Computed values

An O atom (bonded to 1 Ga and 3 Zn at 1.82 to 2.22 Å) in amorphous 1:1:2 indium-gallium-zinc oxide (pristine, quenched model 4) was studied in HSE06 on r²SCAN geometries (remark: such values missed their lab check; a learned potential made the glass), where its quadrupole coupling C_Q of ¹⁷O equals -2.78 MHz.